{"formula": "Cu2CdSnSe2S2", "sg": "Fmm2", "case": "Li on Cd's site, in the growth that favours it most", "xc": "r2SCAN with HSE06 band edges", "E_form at the VBM (q = 0) [eV]": 0.62, "E_form at the VBM (q = -1) [eV]": 0.67}
{"formula": "ZnTe", "sg": "F-43m", "case": "Mg migration by the interstitial mechanism, zinc-blende, charge +2", "xc": "HSE06", "energy barrier for three-dimensional migration [eV]": 0.63}
{"formula": "orthorhombic tantalum(V) nitride", "case": "As_Ta defect, 8f site at (0, 0.13, 0.56), in equilibrium with the host's decomposition products", "xc": "r2SCAN with HSE06 band edges", "remark": "further charges may be stable", "E_form at the VBM (q = +4) [eV]": 1.38, "E_form at the VBM (q = +3) [eV]": 2.14, "E_form at the VBM (q = +2) [eV]": 3.53, "E_form at the VBM (q = 0) [eV]": 4.13, "E_form at the VBM (q = -1) [eV]": 6.04, "E_form at the VBM (q = -2) [eV]": 7.74}
{"formula": "CaZn2As2", "sg": "P-3m1", "case": "Li_Ca defect", "xc": "r2SCAN with HSE06 band edges", "(-/0) thermodynamic transition level above the valence band edge [eV]": 0.01, "(-/0) thermodynamic transition level below the conduction band edge [eV]": 1.27}
{"formula": "Al2(HPO3)3", "sg": "P63/m", "case": "(10-10) surface, ending in H over P, from the bulk band edges", "xc": "r2SCAN", "IP [eV]": 7.43}
{"formula": "Ca2MgCrN4(010) surface", "sg": "Pmn21", "case": "terminated by Ca2N2 over MgCr", "xc": "r2SCAN", "ESS − EV (filled surface states) [eV]": 0.18, "tensile surface stress τ averaged over in-plane directions [N/m]": 0.4}
{"formula": "BaCaZnP2", "sg": "Cmc21", "case": "Ca on Ba's site, in the growth that favours it most", "xc": "r2SCAN+rVV10 with HSE06 band edges", "defect formation energy E^f for a mid-gap Fermi level [eV]": 0.16}
{"formula": "iridium trifluoride", "sg": "R-3c", "case": "S_F defect", "xc": "r2SCAN with HSE06 band edges", "number of unpaired spins in charge state +1": 0.00, "number of unpaired spins in charge state 0": 1, "number of unpaired spins in charge state -1": 0.00}